unsupported 3-cation-layer (111) slab cleaved from ferroelectric o-ZrO2 (Pca21), c-axis polarization, per 46 Å² cell: 1 extra OH⁻ on the positive side, 1 extra H⁺ on the negative side
functional: LDA on r2SCAN+rVV10 geometries
remark: not checked against measurements
surface energy (mean of both faces, relative to the crystal and free H2O at 0 K): 1.10 J/m2
energy relative to the bulk monoclinic (P21/c) phase and free H2O at 0 K: 564.5 meV per cation
energy of the crystal that it was cut from relative to the bulk monoclinic (P21/c) phase: 40.1 meV per cation
energy change from the bare film (per pair of charges put on the faces, taking up H2O, negative if favorable): -2.053 eV

a free-standing (010) film of 6 cation layers cut from monoclinic (P21/c) Hf0.5Zr0.5O2, Hf and Zr in alternate planes, with 2 HCl taken up on each face per 27 Å² cell
functional: r2SCAN+rVV10
remark: not checked against measurements
surface energy (mean of both faces, relative to the crystal and free HCl at 0 K): -0.13 J/m2
energy relative to the bulk monoclinic (P21/c) phase and free HCl at 0 K: -36.2 meV per cation
energy change from the bare film (per HCl taken up, negative if favorable): -1.508 eV

isolated slab with 3 metal-atom layers built from bulk Fm-3m HfO2 in the (110) orientation, no adsorbates, symmetry imposed
functional: one-shot HSE06 on r2SCAN+rVV10 orbitals and geometries
remark: not checked against measurements; keeps its phase only while its symmetry is held
surface energy (mean of both faces): 1.84 J/m2
energy relative to the bulk monoclinic (P21/c) phase: 1614.7 meV per cation